Computed values

When cleavage along the (001) plane of HfSi2 (Cmcm) (C49 structure, axes c < a < b, cut between atomic planes 1.82 Å apart, with Hf and Si outermost on both sides) is calculated with r2SCAN meta-GGA, the rigid separation energy (at a rigid opening of 1.05 Å) is 2.415 J/m², the rigid separation energy (at a rigid opening of 1.4 Å) is 2.825 J/m², the rigid separation energy (at a rigid opening of 1.9 Å) is 3.106 J/m², the rigid separation energy (at a rigid opening of 2.6 Å) is 3.275 J/m², the rigid separation energy (at a rigid opening of 3.6 Å) is 3.395 J/m² and the rigid separation energy (rigidly separated, far apart) is 3.458 J/m².
We ran transition-state theory on r2SCAN-D4//PBE0-D3(BJ) on the gas-phase reaction MoO(NMe2)4 → Mo(O)H(NMe2)3 + MeN=CH2 (remark: not checked against measurements) and found that its log10 of the high-pressure rate constant in s⁻¹ (200 °C) is -6.8, its log10 of the high-pressure rate constant in s⁻¹ (300 °C) is -3.4 and its log10 of the high-pressure rate constant in s⁻¹ (400 °C) is -1.0.
We ran r2SCAN+rVV10 on HNMe2 adsorbed on bare θ-TaN(0001), ending in Ta (adsorbed without dissociation, 1.12/nm²) (remark: the surface is metastable, as it has a lower form) and found that its shortest bond from adsorbate N to surface Ta is 2.32 Å, its largest change in C-N bond length on adsorption is 0.026 Å and its largest change in N-H bond length on adsorption is 0.010 Å.
When the etch step (*Si)(*SiH)SiH2 + H(g) → (*Si)SiH3 + *SiH• (H• breaking the Si-Si chain bond; once the site has reacted with 1 H2) on Si(110) with a single hydrogen atom chemisorbed on each first-layer silicon atom (simulation cell of 1.25 nm²) is calculated with HSE06-D3(BJ)//r2SCAN+rVV10 (remark: not checked against measurements), the reaction energy (from the separated reactants to the product, at the best site found) is -0.93 eV.